DFT results

compound, system, method, remark, result
Si(100)-(2×1) with H-Si-Si-H surface dimers, "reaction Si-H* + Hf(MeCp)2Me(OMe) → Si-Hf(MeCp)2(OMe)* + CH4 (ligand exchange on a hydrogen-ended surface), 1.18 nm² cell", ωB97M-V//r2SCAN+rVV10, not checked against measurements, "activation barrier from the adsorbed state 1.64 eV; ΔE‡ measured from the infinitely separated reactants 0.83 eV; E_b,rev referenced to the adsorbed products 1.64 eV"
thermal ALD of RhSi on Si-terminated MnP-type RhSi(011) (b < a < c) using [RhCl(PF3)2]2 followed by SiH3Cl, "doses: 10 Pa for 2 s then 100 Pa for 10 s, with 5 s purges", a mean-field microkinetic model on rev-vdW-DF2 (worse than guessing on published processes), "this model missed its lab check; growth from the precursor alone may be false; some by-products' volatility is assumed; saturation is unsure, as dense layers rebuild the surface; self-limited growth, with solid SiP favoured", net areal density of Rh atoms added per cycle at 300 °C 3.6 atoms/nm²; net areal density of Si atoms added per cycle at 300 °C 4.8 atoms/nm²